First-principles data

Within MACE-MPA-0+D3(BJ) (machine-learned potential), the (11-20) surface of RbCdIrCl6 in P312 (13.0 Å film) is found to have a surface energy of 0.43 J/m2. Within PET-MAD-S 1.6 (machine-learned potential), the K2LiInAs2 (110) surface in Cmce (9.9 Å thick) is found to have a surface energy of 0.53 J/m2. the ZrTi2Mn (110) surface in P4/mmm (8.5 Å thick) was studied in LDA (remark: doubtful: it includes the strain energy of another functional's geometry), where its surface energy equals 2.10 J/m2. the Rh2CuAl (110) surface in Fm-3m (6.3 Å thick) was studied in rev-vdW-DF2 (remark: doubtful: it includes the strain energy of another functional's geometry), where its surface energy equals 2.13 J/m2.